At the hybrid DFT (HSE06) level, wurtzite Al0.67Sc0.33N with Mg on 4.17% of the cation sites and Ti on 4.17% of the cation sites (stress-free, one quasi-random Al28Sc16Ti2Mg2N48 cell, single domain) (remark: not checked against measurements) shows an e33 of 2.70 C/m2, an e31 of -0.69 C/m2, an e15 of -0.21 C/m2 and an e31,f of -2.61 C/m2. At the r²SCAN with HSE06 band edges level, a N_i center in zinc-blende CdS (remark: a lower state may be missing) shows a ZPL position for hole capture by a center of charge 0 of 1.45 eV, a reorganisation energy λ for hole capture by a centre of charge 0 of 0.61 eV, a mean phonon energy ħω for hole capture at q = 0 of 56 meV, a ΔEb (classical, nonradiative hole capture, q = 0) of 0.29 eV and a FWHM at room temperature of the luminescence from hole capture by a centre of charge 0 of 0.49 eV. At the PBE0-D3(BJ)//ωB97X-D3(BJ) level, gaseous GaF3(thf) (name: trifluoro(tetrahydrofuran)gallium) (remark: not checked against measurements) shows a VIE of 11.42 eV, an AIE (cation is a loosely bound fragment complex) of 10.09 eV, an adiabatic EA (anion relaxes to weakly associated fragments) of 0.87 eV and a VDE of the anionic complex of weakly interacting fragments of 3.62 eV. At the ωB97M-V/SMD//B3LYP-D4 level, the solution-phase reaction HF + Y(OH)2(OYCl2(H2O))(H2O) → YFCl2(H2O) + Y(OH)3(H2O) (H2O solvent) (undissociated molecules at 1 mol/L in pure water, no explicit solvent) (remark: checked against only a few measurements; the continuum hydrates HF too weakly) shows a ΔG_rxn at 25 °C of -24.8 kJ/mol and a ΔrE (electronic) of -4.2 kJ/mol.